Computed values

PBEsol ΔSCF on r2SCAN geometries predicts that Sb$_{\mathrm{Hf}}$ in monoclinic HZO (Pc, #7) (polar orthorhombic phase, Hf and Zr in alternate (001) planes, charge -1, atom: Sb with 7 O at 2.07 to 2.63 Å, part of the defect) (remark: such values missed their lab check, which had only other elements) has a Sb 3d core-level binding energy shift relative to substitutional Sb on the Hf site in charge state +1 of -1.62 eV.